Simulation summary

ScSbF6 in P21 | r²SCAN+rVV10 | ρ 3.92 g/cm3 | energy above the lowest-energy combination of other phases 36 meV/atom | cohesive energy E_c 4.90 eV per atom
PdZrF8 in No. 2 | r²SCAN+rVV10 | calculated bandgap energy 1.36 eV
Ba2Bi2OSe4 in P21/m | r²SCAN+rVV10 | net magnetic moment μ 0.00 μ_B/atom
CsNa3TiS4 in No. 215 | HSEsol | net magnetic moment μ 0.00 μ_B/atom
Zn2GeO3 in P-1 | r2SCAN | volume 13.7 Å³ per atom
CuNiFeS4 in Imma | r²SCAN+rVV10 | largest site-resolved magnetic moment 1.25 μB | magnetization 0.10 T | absolute value of the spin polarization at E_F 77 % | energy advantage of parallel spin alignment over the best alternative arrangement 26.9 meV per magnetic atom
Y7Ge in Fm-3m | r2SCAN | heat of formation -0.03 eV per atom
Cu2CdO2 in No. 116 | r²SCAN+rVV10 | volume 14.0 Å³ per atom
ScTi3Sb4 in No. 166 | r²SCAN+rVV10 | heat of formation -0.71 eV per atom
HfFeSi3 in No. 32 | r2SCAN | heat of formation -0.42 eV per atom
FeNb5O14 in No. 2 | r2SCAN | bulk modulus B_0 154 GPa
WFe3P2(021) in No. 31 | r2SCAN | surface energy per unit area 2.24 J/m^2